First-principles data

With r2SCAN+rVV10 with HSE06 band edges, we obtain for a fcc Al (110)/cubic Cu₃NbSe₄ (110) Schottky contact, lattice match 2 (remark: this method failed a lab check: a barrier's change between two metals on one substrate) an electron barrier of 0.891 eV and a hole barrier of 1.26 eV.

With r2SCAN+rVV10 with HSE06 band edges, we obtain for tetragonal CdZnTe₂ (100) [zincblende (110)] deposited on trigonal BaMg₂P₂ (10-11) a valence offset (film less substrate) of 0.608 eV and a conduction offset (film less substrate) of 0.381 eV.

With r2SCAN+rVV10, we obtain for rutile IrO₂ (100) on top of tetragonal BaSrTi₂O₆ (100) [perovskite (110)] (remark: this method failed a lab check: work of separation) a work of separation of 2.66 J/m².

With r2SCAN+rVV10 with HSE06 band edges, we obtain for P63mc GaN(11-20) on C2/c BiO2(100) a valence offset (film less substrate) of 1.29 eV and a conduction offset (film less substrate) of 2.18 eV.

With r2SCAN+rVV10 with HSE06 band edges, we obtain for a C49 ZrSi₂ (010)/cubic BaF₂ (111) Schottky contact (remark: this method failed a lab check: a barrier's change between two metals on one substrate) an electron barrier of 1.90 eV and a hole barrier of 6.93 eV.

Calculations on cubic CoGa (110) on top of cubic BaTe (100) with r2SCAN+rVV10 yield a shortest distance across of 2.77 Å and an interface dipole of 1.94 eV.

With r2SCAN+rVV10, we obtain for bcc Li (100) on top of β-W (110), lattice match 4 a work of separation of 2.56 J/m², a shortest distance across of 2.65 Å and a contact potential of -1.63 eV.

Calculations on BiMgNi₂O₆ [R3] with r2SCAN+rVV10 yield a bulk modulus of 175 GPa.

With HSE06 + SOC, we obtain for the Sn₀.₁₂₅Ge₀.₈₇₅–Si₀.₈₇₅Ge₀.₀₃₁₂₅Sn₀.₀₉₃₇₅ heterointerface on a (001) Ge₀.₉₆₈₇₅Sn₀.₀₃₁₂₅ substrate a hole barrier from the first layer into the second of 0.599 eV and a calculated second layer's gap of 0.504 eV.

Calculations on monoclinic TaAs₂ (10-1) on top of cubic LaSe (100) with r2SCAN+rVV10 yield a work of separation of 1.49 J/m², a shortest distance across of 2.86 Å and a contact potential of 2.85 eV.

Calculations on tetragonal Ti₅Te₄ (110) on top of hexagonal Dy (10-10) with r2SCAN+rVV10 yield a work of separation of 1.65 J/m², a shortest distance across of 2.93 Å and a contact potential of 0.341 eV.

With r2SCAN+rVV10, we obtain for fcc Cu (100) on top of hexagonal BeO (10-10) a shortest distance across of 2.13 Å and an interface dipole of 0.677 eV.

Calculations on cubic LiBr (110) deposited on cubic Si (110), lattice match 4 with r2SCAN+rVV10 with HSE06 band edges yield a valence offset (film less substrate) of -3.20 eV and a conduction offset (film less substrate) of 1.82 eV.

Calculations on SrSnO3/Sr0.5Ca0.5Zr0.5Hf0.5O3 on SrSn0.75Ti0.25O3(001) with a dielectric-dependent hybrid + SOC yield a hole barrier from the first layer into the second of -0.208 eV, a calculated first layer's gap of 4.44 eV and a calculated second layer's gap of 6.20 eV.

Calculations on Immm Rb2PtS2(013) on P-4m2 AlGaAs2(100) [zincblende (110)], fit 4 with r2SCAN+rVV10 with HSE06 band edges yield a valence offset (film less substrate) of -0.0554 eV and a conduction offset (film less substrate) of 0.605 eV.

With r2SCAN+rVV10, we obtain for tetragonal HfSiS (001) on top of orthorhombic LiC (011) (remark: this method failed a lab check: work of separation) a work of separation of 0.472 J/m².

With r2SCAN+rVV10, we obtain for the TaSe₂–1L SnSe interface a unrelaxed work of separation of 0.417 J/m², a spacing of 3.10 Å, a work function of the contact of 5.59 eV and a change of vacuum level on adding the sheet of -0.710 eV.

With r2SCAN+rVV10 with HSE06 band edges, we obtain for trigonal BaMg₂P₂ (0001) deposited on trigonal BaMg₂Sb₂ (0001), lattice match 2 a valence offset (film less substrate) of -0.491 eV and a conduction offset (film less substrate) of 0.100 eV.

With r2SCAN+rVV10, we obtain for δ-Ni₂Si (100) on top of tetragonal AlGaAs₂ (001) [zincblende (100)] (remark: this method failed a lab check: work of separation) a work of separation of 2.04 J/m².

With r2SCAN+rVV10, we obtain for δ-NbN (100) on top of rhombohedral BaNiF₆ (11-20) a shortest distance across of 1.92 Å and an interface dipole of -3.90 eV.

With r2SCAN+rVV10 with HSE06 band edges, we obtain for a fcc Ag (100)/tetragonal Ba₂ZrO₄ (001) Schottky contact (remark: this method failed a lab check: a barrier's change between two metals on one substrate) an electron barrier of 2.01 eV and a hole barrier of 2.60 eV.

With r2SCAN+rVV10, we obtain for cubic MgAl₂O₄ (110) on top of tetragonal InGaSb₂ (100) [zincblende (110)] a work of separation of 0.559 J/m², a shortest distance across of 2.14 Å and an interface dipole of 0.111 eV.

Calculations on Y₅ZrN₆ [C2/m] (partner: Cu(001)) with r2SCAN+rVV10 yield a work of adhesion to Cu(001) by r2SCAN+rVV10 of 1.94 J/m².

Calculations on orthorhombic Ag₃Sn (001) on top of tetragonal Ca₄Sb₂O (001) with r2SCAN+rVV10 yield a shortest distance across of 2.82 Å and an interface dipole of 0.980 eV.

With r2SCAN meta-GGA, we obtain for Ca₅Ga₂As₆ [Pbam] a net moment of 0.0 μB/atom.

With r2SCAN+rVV10, we obtain for Im-3m Na(100) on Cmcm ZrSi2(010) a shortest distance across of 2.87 Å and a contact potential of -2.79 eV.

Calculations on a WSe₂/GaS van der Waals heterostructure with HSE06 with r2SCAN's spin-orbit shift yield a calculated lower sheet's gap of 3.30 eV and a calculated upper sheet's gap of 1.72 eV.

Calculations on V₄MoMn [P4/mmm] with r2SCAN meta-GGA yield a net moment of 0.0 μB/atom.

Calculations on the GaAs–In₀.₂₅Al₀.₂₅Ga₀.₅As₀.₃₁₂₅P₀.₆₈₇₅ heterointerface on a (001) GaAs substrate with HSE06 + SOC yield an electron barrier from the first layer into the second of 0.281 eV, a hole barrier from the first layer into the second of 0.408 eV, a calculated first layer's gap of 1.30 eV and a calculated second layer's gap of 1.99 eV.

Calculations on I41/amd Sn(100) on I41/amd Mo2N(001), fit 3 with r2SCAN+rVV10 yield a work of separation of 1.97 J/m², a shortest distance across of 2.74 Å and a contact potential of 0.385 eV.

Calculations on the Nb (110)/polar orthorhombic hafnia-type HfO₂ (100) interface with r2SCAN+rVV10 yield a spacing of 1.43 Å.

With r2SCAN+rVV10, we obtain for η′-Cu₆Sn₅ (001) on top of cubic InSb (110) (remark: this method failed a lab check: work of separation) a work of separation of 1.01 J/m².